formula; symmetry; system; functional; surface energy [J/m2]
(1 0 0) orthorhombic Cu₂AlTeSe₂ surface; #36; 17.7 Å film; r²SCAN+D3(BJ); 0.52
(112̄0) trigonal Mg₂PbS₃ surface; #164; 7.6 Å film; DFT-PBEsol; 0.62